Simulation summary

According to r²SCAN+SOC, Y2Sc4P2As3Sb (Cm) (remark: doubtful: it includes the strain energy of another functional's geometry) has a ΔH_mix relative to Sc6P2As3Sb (C2/m) and Y6P2As3Sb (C2/m) of 29.04 meV per atom.